Computed values

Crystal	Space group	Case	Theory	Result
HfAgCuIn	-	(110) film, about 14 Å thick	TM	density of states within about 0.2 eV of the Fermi level 0.426 states/eV per atom
ScPdCuSn	#216	(110) face, 4.5 Å film	r2SCAN meta-GGA	density of states within about 0.2 eV of the Fermi level 0.548 states/eV per atom
TaIrSi	#62	(110) face, 8.1 Å film	v2-sregTM	density of states within about 0.2 eV of the Fermi level 0.608 states/eV per atom
Nb2Co	-	thin film exposing the (101) face, about 10 Å thick, with Mn for the outermost Co	DFT (PBEsol)	density of states within about 0.2 eV of the Fermi level 1.287 states/eV per atom
Hf2CN	#129	(110) face, 11.4 Å film	r2SCAN meta-GGA	density of states within about 0.2 eV of the Fermi level 0.182 states/eV per atom
VSnS4	Imma	(110) surface, 4.9 Å film	DFT (PBEsol)	density of states within about 0.2 eV of the Fermi level 0.259 states/eV per atom; largest spin moment on one atom 0.162 μB
Mn2Bi3	#167	-	HSE12	density of states within about 0.2 eV of the Fermi level 0.446 states/eV per atom; spin polarisation near the Fermi level -11.08 %; largest spin moment on one atom 4.320 μB
CaMgCu	#189	(10-10) face, 6.5 Å film	DFT (PBEsol)	density of states within about 0.2 eV of the Fermi level 0.596 states/eV per atom